Crystal  Space group  Case  Theory  Result
Na2Ti6O13 (sodium hexatitanate)  C2/m, No. 12  Cd substitutional on Na (CdNa), substitution level 1/4  HSE06  ΔE_sub 3.10 eV
AgInSn3  C2/m  -  PET-MAD-S 1.6 (machine-learned potential)  ΔE_f 0.13 eV atom⁻¹